Calculated properties

r²SCAN gives ThCN (C2/m) (+1% biaxial strain in the (100) plane) a lattice constant a of 6.927 Å, a lattice constant b of 4.011 Å, a lattice constant c of 7.439 Å, a density of 8.301 g/cm³, a mean distance to the nearest neighbour of 1.992 Å and a shortest distance from C to its first shell of neighbours of 1.253 Å.
PBE gives FeSi-type CoGe (at 10 GPa) a lowest optical phonon at the zone centre (negative if imaginary) of 147.3 cm⁻¹.
PBE gives MoTa2W2 (I4mm) (+3% biaxial strain in the (001) plane) (remark: doubtful: the differences between the cells may be largely numerical noise or rounding) a density of states within about 0.2 eV of the Fermi level of 0.573 states/eV per atom.
SevenNet-l3i5 (machine-learned potential) gives NbZr3O8 (Pmm2) a bulk modulus of 153 GPa.